[r2SCAN+rVV10] NbMoTe3I [P3m1]: mean atomic volume = 26.7 A^3/atom
[r2SCAN+U] tetragonal CoK₂I₃Br₂ [P4̄, #81]: mean atomic volume = 43.8 A^3/atom
[DFT-r2SCAN] Cs2SnTe3 [C2/m]: mean atomic volume = 49.5 A^3/atom
[DFT-r2SCAN] tetragonal MgNa₂Ge₅ [I4̄2d, #122]: mean atomic volume = 22.1 A^3/atom
[r2SCAN+U] triclinic CaFe₂O₄ (calcium ferrite) [P1̄, #2]: mean atomic volume = 12.2 A^3/atom
[DFT-r2SCAN] tetragonal CdMgBaAs₂ [I4̄m2, #119]: mean atomic volume = 26.2 A^3/atom
[DFT-HSE06] chalcopyrite cadmium silicon phosphide: mean atomic volume = 21.2 A^3/atom
[DFT-r2SCAN] cubic V₄C₃N [Pm3̄m, #221]: mean atomic volume = 8.9 A^3/atom